[r2SCAN+rVV10 with HSE06 band edges] ZrO2(110) [Fm-3m] on BeTe(110) [F-43m]: valence band lineup (ZrO2 measured from BeTe) = -2.82 eV, conduction band lineup (ZrO2 measured from BeTe) = -0.206 eV
[r2SCAN+rVV10 with HSE06 band edges] I-42d CdGeAs2(110) on Fm-3m Rb2SnCl6(110): valence band lineup (CdGeAs2 measured from Rb2SnCl6) = 3.29 eV, conduction band lineup (CdGeAs2 measured from Rb2SnCl6) = -0.0353 eV